DFT results

| Compound | Symmetry | System | Theory | Work function Φ [eV] |
|---|---|---|---|---|
| orthorhombic NiPtSi2 (010) surface | Pmc21, #26 | film 5.9 angstroms in thickness | r²SCAN+rVV10+SOC | 4.85 |
| Al2Cu | Cmcm | (010) surface, 17.5 Å film | r²SCAN+D3(BJ)-ATM | 4.46 |
| tetragonal LaPd2Sb2 (100) surface | P4/nmm, #129 | film 4.6 angstroms in thickness | DFT-PBE | 4.14 |
| monoclinic AsBi (100) surface | C2/m, #12 | film 3.6 angstroms in thickness | DFT-PBEsol | 4.67 |